Computed values

ordered Zr0.5Hf0.5Se2 (No. 59) | PBE | calculated min. direct gap: 0.224 eV
ordered MoS0.5Se1.5 (No. 156), applied [1-100]–[11-20] shear of +1.5% | LDA (remark: doubtful) | conduction-band effective mass: 0.53 m_0
Mo3TaS7Te (No. 8), -1% (100) biaxial strain | r²SCAN+D3(BJ) | cell length a: 25.77 angstrom | unit-cell edge length b: 3.225 angstrom | c lattice constant: 5.576 angstrom | crystal density: 6.023 g/cc | ⟨d_NN⟩: 2.430 angstrom | shortest S–neighbor distance in the first coordination shell: 2.389 angstrom
Ag2NiSn (Pmm2), +1.5% biaxial strain in the (001) plane | SevenNet-l3i5 (machine-learned potential) | strain energy: 2.180 meV/atom | average in-plane normal stress (+ tensile, − compressive): 1.353 GPa
L12 AuNi3 | LDA (remark: doubtful) | net magnetization: 0.35 μ_B/atom [experiment: Ni0.75Au0.25 (alloy, Fm-3m): saturation moment per atom = 0.32 μB (quenched solid solution, from saturation magnetisation extrapolated to 0 K)]
CoCu (Pm-3m), on the lattice of CoPd | PBEsol | net magnetization: 0.83 μ_B/atom
GaInPAs (No. 160), +1.5% (0001) biaxial strain | PBE | strain energy: 4.318 meV/atom | average in-plane normal stress (+ tensile, − compressive): 1.867 GPa
FeB3N4 (No. 187), P = 0.5 GPa | vdW-DF-cx | DOS within ~0.2 eV of E_F: 0.161 states/eV per atom
Sr2OI2 (Cmmm), on the lattice of Ba2OI2 | r²SCAN+D3(BJ) | calculated E_g: 2.93 eV
B3PAsSb (No. 44) | LDA | aggregate compressional wave velocity V_P: 7.633 km s⁻¹ | polycrystalline shear wave velocity: 4.823 km s⁻¹ | elastic Debye temperature θ_D: 655.6 K
YSc2InN4 (I4/mmm) | r2SCAN | c33: 339.3 GPa | c44: 135.1 GPa | Voigt-Reuss-Hill Poisson ratio ν_VRH: 0.230 | aggregate compressional wave velocity V_P: 7.886 km s⁻¹ | polycrystalline shear wave velocity: 4.670 km s⁻¹ | elastic Debye temperature θ_D: 661.9 K
SrPbTi2O6 (P4/mmm) | PBEsol (remark: doubtful) | conduction-band effective mass: 0.61 m_0